Calculated properties

r2SCAN meta-GGA run on Ni3Zn (Pm-3m) finished: field gradient Vzz (Ni) = -0.49 ×10²¹ V/m², field gradient's asymmetry (Ni) = 0.00, quadrupole coupling size (Ni) = 1.92 MHz, highest NQR line (Ni) = 0.961 MHz, field gradient Vzz (Zn) = 0.00 ×10²¹ V/m²
r²SCAN+U+rVV10 run on CrCl3·6H2O (R-3c, #167) finished: field gradient Vzz (Cr) = -0.64 ×10²¹ V/m², field gradient's asymmetry (Cr) = 0.00, quadrupole coupling size (Cr) = 2.32 MHz, highest NQR line (Cr) = 1.16 MHz, field gradient Vzz (O) = -14.6 ×10²¹ V/m², field gradient's asymmetry (O) = 0.47
r2SCAN meta-GGA run on PdGaSn3 (C2/m, #12) finished: field gradient Vzz (Pd) = 0.89 ×10²¹ V/m², field gradient's asymmetry (Pd) = 0.57, quadrupole coupling size (Pd) = 14.2 MHz, highest NQR line (Pd) = 4.03 MHz, field gradient Vzz (Ga) = 10.1 ×10²¹ V/m², field gradient's asymmetry (Ga) = 0.43
r²SCAN+U run on BaCrF5 (C2/c) finished: field gradient Vzz (Ba) = -4.23 ×10²¹ V/m², field gradient's asymmetry (Ba) = 0.82, quadrupole coupling size (Ba) = 24.2 MHz, highest NQR line (Ba) = 13.4 MHz, field gradient Vzz (Cr) = 7.10 ×10²¹ V/m², field gradient's asymmetry (Cr) = 0.77
r2SCAN meta-GGA run on Nb4GaC2As (P-6m2, #187) finished: field gradient Vzz (As) = -4.56 ×10²¹ V/m², field gradient's asymmetry (As) = 0.00, quadrupole coupling size (As) = 34.3 MHz, highest NQR line (As) = 17.1 MHz
r²SCAN+rVV10 run on In3AsTe3 (Cm) finished: field gradient Vzz (As) = 2.42 ×10²¹ V/m², field gradient's asymmetry (As) = 0.36, quadrupole coupling size (As) = 18.2 MHz, highest NQR line (As) = 9.29 MHz
r2SCAN meta-GGA run on BaPd5P2 (Immm, #71) finished: field gradient Vzz (Ba) = -3.90 ×10²¹ V/m², field gradient's asymmetry (Ba) = 0.50, quadrupole coupling size (Ba) = 22.3 MHz, highest NQR line (Ba) = 11.6 MHz, field gradient Vzz (P) = -5.27 ×10²¹ V/m², field gradient's asymmetry (P) = 0.73
r2SCAN meta-GGA run on AgNO3 (R3m) finished: field gradient Vzz (O) = 21.3 ×10²¹ V/m², field gradient's asymmetry (O) = 0.78, quadrupole coupling size (O) = 13.2 MHz, highest NQR line (O) = 3.61 MHz
r²SCAN+rVV10 run on CsScGeS4 (P2_1/m, #11) finished: field gradient Vzz (Cs) = 6.04 ×10²¹ V/m², field gradient's asymmetry (Cs) = 0.77, quadrupole coupling size (Cs) = 0.501 MHz, highest NQR line (Cs) = 0.101 MHz, field gradient Vzz (Sc) = -3.46 ×10²¹ V/m², field gradient's asymmetry (Sc) = 0.59
r2SCAN meta-GGA run on YMg3Ru (P2_1/m, #11) finished: field gradient Vzz (Y) = 7.93 ×10²¹ V/m², field gradient's asymmetry (Y) = 0.52, field gradient Vzz (Ru) = 11.5 ×10²¹ V/m², field gradient's asymmetry (Ru) = 0.30, quadrupole coupling size (Ru) = 128 MHz, highest NQR line (Ru) = 37.6 MHz
r²SCAN+rVV10 run on PbEu2SnTe4 (P4/mmm, #123) finished: field gradient Vzz (Sn) = 1.08 ×10²¹ V/m², field gradient's asymmetry (Sn) = 0.06
r2SCAN meta-GGA run on SrPd4Si4 (P4_2/nmc, #137) finished: field gradient Vzz (Sr) = -1.00 ×10²¹ V/m², field gradient's asymmetry (Sr) = 0.00, quadrupole coupling size (Sr) = 7.34 MHz, highest NQR line (Sr) = 1.22 MHz, field gradient Vzz (Pd) = 1.27 ×10²¹ V/m², field gradient's asymmetry (Pd) = 0.61